Formula & Symmetry & Functional & Result \\
\hline
Sr5Ga9 & Cmcm & DFT-r2SCAN & resistivity times mean free path along worst axis 70.2 ×10⁻¹⁶ Ω m² \\
Pt12PdCo3 & P4/mmm, No. 123 & DFT-r2SCAN & energy of formation -0.1 eV per atom \\